bare Ru(0001) surface, reaction Ru(EtCp)2 → C14H17Ru* + H* (by C-H scission; Ru(EtCp)2 = bis(ethylcyclopentadienyl)ruthenium) at a full inhibitor layer of octylphosphonic acid (bound by OctPO3H2 → PC8H18O3* + ½ H2; 5.7 per nm²), less one molecule per cell,, 1.57 nm² supercell, gas pressure 10 Pa; transition-state theory on optB88-vdW//r²SCAN+rVV10 (remark: not checked against measurements; from a constrained structure, not a true saddle; the reference layer relaxed to a lower form; with estimated vibrations); activation energy for reaction out of the adsorbed state from the Arrhenius equation at 250 °C 3.49 eV; decadic logarithm of the rate coefficient in s⁻¹ for reaction out of the adsorbed state at 250 °C -20.8; log10 of the reaction probability per surface collision at 250 °C -31.1
F-terminated amorphous HfO2 (6.7 F nm⁻²), reaction MoCl5 → MoCl4* + Cl* at a full inhibitor layer of butanethiol (bound by BuSH + F* → C4H9S* + HF; 4.2 per nm²), less one molecule per cell,, supercell area of 1.19 nm²; rev-vdW-DF2//r²SCAN+rVV10 (remark: not checked against measurements; in the adsorbed product the ligand only bridges to the surface; one patch of a glass that a learned potential made; the slab has a lower form); reaction energy with the products still adsorbed, referenced to the separated reactants -0.26 eV
pristine TiN(100), MoO2Cl2 adsorbed on a full inhibitor layer of CF3C2H4SH (bound by CF3C2H4SH → C3H4SF3* + ½ H2; 5.6 per nm²), supercell area of 1.78 nm²; r²SCAN+rVV10 (remark: its electronic state is in doubt); smallest separation between an Mo atom of the molecule and an F atom of an inhibitor 3.16 angstrom; height of the precursor's Mo relative to the undisturbed layer's topmost non-H atom 2.8 angstrom; net Bader charge on the adsorbed molecule 0.02 e
bare Cu(100) surface, reaction HfCl4 → HfCl3* + Cl* at a full inhibitor layer of butanethiol (bound by BuSH → C4H9S* + ½ H2; 5.9 per nm²), supercell area of 1.01 nm²; rev-vdW-DF2//r²SCAN+rVV10 (remark: not checked against measurements; an inhibitor lifts off the surface, over an unknown barrier; includes a rearrangement of the surface; the inhibitors move aside, over an unknown barrier); apparent activation energy relative to the separated reactants 1.61 eV; activation barrier relative to the adsorbed state 1.89 eV; ΔE‡ shift of the TS level by the inhibitor (inhibited − uninhibited, best site on each) 2.41 eV
Cu2O(100) with 5.6 bridging OH per nm² (a model of copper's native oxide), carrying the product of O-H* + WCl5 → O-WCl4* + HCl, reaction WCl4* + H2 → WHCl3* + HCl, 1.43 nm² cell, gas at 10 Pa; transition-state theory on HSE06-D3(BJ)//r²SCAN+rVV10 (remark: not checked against measurements); activation energy for reaction out of the adsorbed state from the Arrhenius equation at 250 °C 1.13 eV; decadic logarithm of the rate coefficient in s⁻¹ for reaction out of the adsorbed state at 250 °C 2.3; log10(k_−1/s⁻¹) for the reverse step at 250 °C 8.0; Arrhenius activation energy for product desorption into the gas phase at 250 °C 0.35 eV; log10 of the desorption rate constant of the gaseous product in s⁻¹ at 250 °C 11.5; log10 of the reaction probability per surface collision at 250 °C -13.5
a-SiO2 slab with 4.1 surface OH per nm², reaction [C8H18O3P]* + Mo(CO)6 → [C8H18O3P]Mo(CO)5* + CO at a full inhibitor layer of octylphosphonic acid (bound by OctPO3H2 + OH* → PC8H18O3* + H2O; 4.1 per nm²), 1.45 nm² supercell, gas pressure 10 Pa; transition-state theory on optB88-vdW//r²SCAN+rVV10 (remark: not checked against measurements; a higher saddle may lie on the way; one patch of a glass that a learned potential made; the slab has a lower form; with estimated vibrations); log10(r_net / s⁻¹) per site at 150 °C, competing reactions neglected -31.7; log10(r_net / s⁻¹) per site at 250 °C, competing reactions neglected -25.7; log10(r_net / s⁻¹) per site at 350 °C, competing reactions neglected -21.6
bare W(110) surface, reaction HfCl4 → HfCl3* + Cl* at a full inhibitor layer of (tert-butyl)(dimethylamino)dimethylsilane (bound by SiMe2(tBu)(NMe2) → SiC8H20N* + ½ H2; 2.0 per nm²), less one molecule per cell,, supercell area of 1.48 nm²; rev-vdW-DF2//r²SCAN+rVV10 (remark: not checked against measurements); apparent activation energy relative to the separated reactants -2.55 eV; activation barrier relative to the adsorbed state 0.46 eV; ΔE‡ shift of the TS level by the inhibitor (inhibited − uninhibited, best site on each) 0.07 eV; reaction energy with the products still adsorbed, referenced to the separated reactants -2.63 eV
amorphous Si3N4, surface groups: 4.3 NH2/nm² + 4.3 NH/nm², reaction N-H* + HfCp(NMe2)3 → N-Hf(C5H5)(NMe2)2* + HNMe2 (HfCp(NMe2)3 = (cyclopentadienyl)tris(dimethylamido)hafnium) at a full inhibitor layer of octylphosphonic acid (bound by OctPO3H2 + NH2* → PC8H18O3* + NH3; 4.3 per nm²), 1.16 nm² supercell, gas pressure 10 Pa; transition-state theory on ωB97M-V//r²SCAN+rVV10 (remark: not checked against measurements; from a constrained structure, not a true saddle; its edge-sharing tetrahedra may be unusually reactive; one patch of a glass that a learned potential made; other bonds change too; the slab has a lower form; with estimated vibrations); decadic logarithm of the rate coefficient in s⁻¹ for reaction out of the adsorbed state at 250 °C -121.3